Computed values

formula	symmetry	theory	result
Sr7PoBr12	R-3	r2SCAN+rVV10	average partial charge on strontium by Bader partitioning 1.58 e; average partial charge on polonium by Bader partitioning -1.39 e; average partial charge on bromine by Bader partitioning -0.80 e
Pd20Er3P6	Fm-3m	r2SCAN	average partial charge on erbium by Bader partitioning 1.76 e; average partial charge on palladium by Bader partitioning -0.24 e; average partial charge on phosphorus by Bader partitioning -0.08 e
AlPt2CaGe	P4/nmm	r2SCAN	average partial charge on calcium by Bader partitioning 1.45 e; average partial charge on platinum by Bader partitioning -1.81 e; average partial charge on aluminum by Bader partitioning 1.92 e; average partial charge on germanium by Bader partitioning 0.25 e
Sr4NTe2	I4/mmm	r2SCAN+rVV10	average partial charge on strontium by Bader partitioning 1.35 e; average partial charge on nitrogen by Bader partitioning -2.01 e; average partial charge on tellurium by Bader partitioning -1.69 e
CuSbOTe	Pbcm	r2SCAN	average partial charge on copper by Bader partitioning 0.22 e; average partial charge on antimony by Bader partitioning 1.57 e; average partial charge on oxygen by Bader partitioning -1.28 e; average partial charge on tellurium by Bader partitioning -0.52 e
LaSi2	C2/m	r2SCAN	average partial charge on lanthanum by Bader partitioning 1.32 e; average partial charge on silicon by Bader partitioning -0.66 e
Cu4IrY5	P4/mmm	r2SCAN	average partial charge on yttrium by Bader partitioning 1.55 e; average partial charge on iridium by Bader partitioning -1.99 e; average partial charge on copper by Bader partitioning -1.45 e
C8H12O2S	P2_1	r2SCAN+rVV10	average partial charge on carbon by Bader partitioning -0.06 e; average partial charge on hydrogen by Bader partitioning 0.05 e; average partial charge on oxygen by Bader partitioning -1.39 e; average partial charge on sulfur by Bader partitioning 2.64 e
Rh2PdTe6	P-31m	r2SCAN+rVV10	average partial charge on palladium by Bader partitioning -0.18 e; average partial charge on rhodium by Bader partitioning -0.21 e; average partial charge on tellurium by Bader partitioning 0.10 e
SnIn4Mg7	P-3m1	r2SCAN	average partial charge on magnesium by Bader partitioning 1.00 e; average partial charge on indium by Bader partitioning -1.40 e; average partial charge on tin by Bader partitioning -1.40 e
C10H12FeN6O2PdS4	P-1	r2SCAN+rVV10	average partial charge on iron by Bader partitioning 1.66 e; average partial charge on palladium by Bader partitioning 0.37 e; average partial charge on carbon by Bader partitioning 0.54 e; average partial charge on oxygen by Bader partitioning -1.20 e; average partial charge on nitrogen by Bader partitioning -1.36 e; average partial charge on hydrogen by Bader partitioning 0.16 e
Co15Mn2La2	R-3m	r2SCAN	average partial charge on lanthanum by Bader partitioning 1.39 e; average partial charge on manganese by Bader partitioning 0.51 e; average partial charge on cobalt by Bader partitioning -0.25 e